Calculated properties

compound, system, theory, remark, "change in ionization potential relative to the bare film (from the bulk VBM, averaged over both surfaces) [eV]"
a free-standing (011) film of 8 cation layers cut from polar orthorhombic (Pca21) HfO2, "polar axis c, with 5 H2O taken up on each face per 37 Å² cell", r2SCAN+rVV10, not checked against measurements; the bare film is only metastable; some molecules are loosely bound and turn easily; sensitive to the arrangement of H, -0.09
a free-standing (101) film of 8 cation layers cut from polar orthorhombic (Pca21) ZrO2, "polar axis c, with 1 H2O taken up on each face and 1 × (H⁺ taken off on the positive face and H⁺ added on the negative face) per 37 Å² cell", r2SCAN+rVV10, not checked against measurements; the bare film is only metastable; sensitive to the arrangement of H, -0.34